DFT results

A neutral Se antisite on the Ag site (SeAg) in AgScSrSSe2 [Cmcm] (36-atom supercell) was studied in GGA-PBEsol, where its net spin moment of the cell equals 0.944 μB and its largest spin moment on one atom equals 0.163 μB. Within r2SCAN+D3(BJ)-ATM, an Ir-on-Si substitution (IrSi) in 2H-SiC [P63mc] (2.78% Ir doping) (remark: doubtful) is found to have a net spin moment of the cell of 1 μB and a largest spin moment on one atom of 0.283 μB. Within rev-vdW-DF2, a neutral S antisite on the Hg site (SHg) (next to 2 Cl) in Hg2K2SO3Cl4 [P21/m] (24-atom supercell) (remark: doubtful: the moment doesn't fit the electron count, so bands are partly filled on this k-mesh) is found to have a net spin moment of the cell of 1.5 μB and a largest spin moment on one atom of 0.612 μB. Within rVV10, F substituting for S (next to 1 Mo and 2 W) in WMoS2Se2 [Pmm2] (1 in 8) is found to have a net spin moment of the cell of 1 μB and a largest spin moment on one atom of 0.628 μB. Ni substituting for Cu in Cu2CdSnSe3Te [Cm] (25% Ni) was studied in r2SCAN+rVV10, where its net spin moment of the cell equals 1.076 μB and its largest spin moment on one atom equals 0.922 μB. A N-on-O substitution (N(O)) (next to 2 Si) in V2Si2O7 [Fd-3m] (1/28 substitution) was studied in r²SCAN, where its net spin moment of the cell equals 15 μB and its largest spin moment on one atom equals 1.689 μB. Within r²SCAN, a Fe-on-Cu substitution (FeCu) in CuRaB2O5 [C2] (1/6 substitution) is found to have a net spin moment of the cell of 9 μB and a largest spin moment on one atom of 3.529 μB. A Sb-on-Mg substitution (SbMg) in TiMg6O8 [Fm-3m] (1/24 substitution) was studied in LDA (remark: doubtful), where its net spin moment of the cell equals 0.999 μB. Within r²SCAN, F substituting for O (site 1 of 3) in CsNbP2O8 [C2/m] (1 in 24) is found to have a net spin moment of the cell of 1 μB and a largest spin moment on one atom of 0.203 μB. Within r²SCAN, a Ta-on-Ga substitution (TaGa) in chalcopyrite GaCuS2 (1/8 substitution) is found to have a net spin moment of the cell of 2 μB and a largest spin moment on one atom of 1.185 μB. A neutral Cl interstitial in AlSCl [P21/m] (48-atom cell) was studied in optB86b-vdW (remark: doubtful), where its net spin moment of the cell equals 0.001 μB and its largest spin moment on one atom equals 0.000 μB. A Sb-on-Se substitution (SbSe) in spinel In2MgSe4 (3.12% Sb doping) was studied in r²SCAN, where its net spin moment of the cell equals 1 μB and its largest spin moment on one atom equals 0.306 μB.